r²SCAN predicts that Na2B5C2N3 in C222_1 has a formation energy of -0.8 eV per atom.